Crystal & Symmetry & System & Functional & Result & expt. \\
\hline
trigonal YSc4Si3 & P-31m, no. 162 & - & DFT (PBE) & mass per unit volume 3.51 g/cm^3; ΔE vs. competing phases 37 meV/atom; atomization energy per atom 5.02 eV per atom; D(EF) 0.69 per eV per atom & - \\
monoclinic Li2CoAlS4 & P2/c, no. 13 & - & DFT (r2SCAN) & mass per unit volume 3.14 g/cm^3; ΔE vs. competing phases 56 meV/atom; atomization energy per atom 4.04 eV per atom & - \\
Cs2AgReCl6 & Fm-3m & - & DFT (r2SCAN) & mass per unit volume 4.68 g/cm^3; ΔE vs. competing phases 151 meV/atom; atomization energy per atom 3.29 eV per atom & - \\
hexagonal Th2IrSi3 & P6/mmm, no. 191 & - & DFT (r2SCAN) & mass per unit volume 9.90 g/cm^3; atomization energy per atom 6.50 eV per atom; D(EF) 0.32 per eV per atom & - \\
BaBeSi2Te6 & P1 & - & r²SCAN+rVV10 & mass per unit volume 5.12 g/cm^3; atomization energy per atom 3.64 eV per atom & - \\
LiZnPS4 & I41 & - & DFT (r2SCAN) & mass per unit volume 2.56 g/cm^3; ΔE vs. competing phases 61 meV/atom; atomization energy per atom 3.34 eV per atom & - \\
tetragonal Mn2Fe2RhZn & P4/nmm, no. 129 & - & DFT (r2SCAN) & mass per unit volume 8.20 g/cm^3; ΔE vs. competing phases 69 meV/atom; atomization energy per atom 3.95 eV per atom; D(EF) 0.51 per eV per atom & - \\
rhombohedral Al(SeO3)Br·6H2O & R3c, no. 161 & - & r²SCAN+rVV10 & mass per unit volume 2.46 g/cm^3; ΔE vs. competing phases 10 meV/atom; atomization energy per atom 3.81 eV per atom & - \\
orthorhombic EuAu2 & Imma, no. 74 & - & DFT (r2SCAN) & mass per unit volume 12.84 g/cm^3; ΔE vs. competing phases -66 meV/atom; atomization energy per atom 3.83 eV per atom; D(EF) 0.42 per eV per atom & - \\
cubic Ti2TcZn & Fm-3m, no. 225 & - & DFT (r2SCAN) & mass per unit volume 7.16 g/cm^3; atomization energy per atom 4.67 eV per atom; D(EF) 0.64 per eV per atom & - \\
monoclinic SClF & P21, no. 4 & - & r²SCAN+D4 & mass per unit volume 2.29 g/cm^3 & - \\
orthorhombic BeBO2F & Pna21, no. 33 & - & DFT (r2SCAN) & mass per unit volume 2.79 g/cm^3; ΔE vs. competing phases 43 meV/atom; atomization energy per atom 6.22 eV per atom & - \\
monoclinic CuNiF6 & P21/c, no. 14 & - & r²SCAN+U & mass per unit volume 4.44 g/cm^3; ΔE vs. competing phases 34 meV/atom & - \\
tetragonal UPS & P4/nmm, no. 129 & - & DFT (PBE) & mass per unit volume 8.85 g/cm^3; ΔE vs. competing phases -56 meV/atom; atomization energy per atom 5.45 eV per atom; D(EF) 2.05 per eV per atom & - \\
monoclinic Ca7NbSi2N9 & P21/m, no. 11 & - & DFT (r2SCAN) & mass per unit volume 3.46 g/cm^3; ΔE vs. competing phases -33 meV/atom; atomization energy per atom 5.26 eV per atom & - \\
monoclinic Ba2SrNb2O8 & C2/m, no. 12 & - & DFT (r2SCAN) & mass per unit volume 5.17 g/cm^3; atomization energy per atom 6.34 eV per atom & - \\
rhombohedral Ba2AcBiO6 & R-3, no. 148 & - & DFT (r2SCAN) & mass per unit volume 7.57 g/cm^3; ΔE vs. competing phases -41 meV/atom; atomization energy per atom 5.25 eV per atom & - \\
orthorhombic NaNb2O4 & Pnnm, no. 58 & - & DFT (PBE) & mass per unit volume 4.96 g/cm^3; ΔE vs. competing phases 32 meV/atom; atomization energy per atom 6.29 eV per atom; D(EF) 0.54 per eV per atom & - \\
trigonal Sc2IrO6 & P-31m, no. 162 & - & DFT (r2SCAN) & mass per unit volume 6.23 g/cm^3; ΔE vs. competing phases 142 meV/atom; atomization energy per atom 5.90 eV per atom & - \\
cubic Zr6CuSn & Fm-3m, no. 225 & - & DFT (PBEsol) & mass per unit volume 7.44 g/cm^3; D(EF) 0.71 per eV per atom & - \\
monoclinic potassium hexabromotellurate & P21/c, no. 14 & - & DFT (PBE) & mass per unit volume 3.37 g/cm^3; ΔE vs. competing phases -43 meV/atom; atomization energy per atom 2.43 eV per atom & - \\
CuCr2Te3Br & Ima2 & - & r²SCAN+rVV10 & mass per unit volume 6.06 g/cm^3; atomization energy per atom 3.41 eV per atom; D(EF) 0.036 per eV per atom & - \\
tetragonal Rb3Eu2H7 & I4/mmm, no. 139 & - & DFT (PBE) & mass per unit volume 3.47 g/cm^3; ΔE vs. competing phases 79 meV/atom; atomization energy per atom 2.13 eV per atom; D(EF) 0.27 per eV per atom & - \\
hexagonal tantalum diboride & - & no spin & DFT (PBE) & mass per unit volume 12.17 g/cm^3; atomization energy per atom 7.53 eV per atom; D(EF) 0.33 per eV per atom & TaB2 (AlB2 type, P6/mmm): density = 12.6 g/cm³ (X-ray); TaB2 (P6/mmm): cohesive energy = 502.9 kcal/mol (derived from the formation enthalpy) \\
trigonal MnPd3Te4 & P-3m1, no. 164 & - & DFT (r2SCAN) & mass per unit volume 8.27 g/cm^3; ΔE vs. competing phases 56 meV/atom; atomization energy per atom 3.45 eV per atom; D(EF) 0.53 per eV per atom & - \\
cesium sodium iron chloride double perovskite & Fm-3m, no. 225 & - & DFT (PBE) & mass per unit volume 3.17 g/cm^3; ΔE vs. competing phases 30 meV/atom; atomization energy per atom 3.14 eV per atom & - \\
orthorhombic niobium dioxide bromide & Pnma, no. 62 & - & r²SCAN+rVV10 & mass per unit volume 4.91 g/cm^3; ΔE vs. competing phases -11 meV/atom; atomization energy per atom 5.86 eV per atom & - \\
tetragonal K4CuO4 & P-421c, no. 114 & - & DFT (r2SCAN) & mass per unit volume 2.92 g/cm^3; atomization energy per atom 3.17 eV per atom & - \\
triclinic LiHgMoO4 & P-1, no. 2 & - & DFT (r2SCAN) & mass per unit volume 5.71 g/cm^3; atomization energy per atom 4.54 eV per atom & - \\
rhombohedral LuYCl6 & R-3, no. 148 & - & r²SCAN+rVV10 & mass per unit volume 3.71 g/cm^3; atomization energy per atom 4.74 eV per atom & - \\
monoclinic CaNiSn & P21/c, no. 14 & - & DFT (r2SCAN) & mass per unit volume 5.37 g/cm^3; ΔE vs. competing phases 18 meV/atom; atomization energy per atom 3.82 eV per atom; D(EF) 0.32 per eV per atom & - \\
tetragonal Mn2HfSb & I4/mmm, no. 139 & - & DFT (r2SCAN) & mass per unit volume 9.18 g/cm^3; ΔE vs. competing phases 167 meV/atom; atomization energy per atom 3.99 eV per atom; D(EF) 0.65 per eV per atom & - \\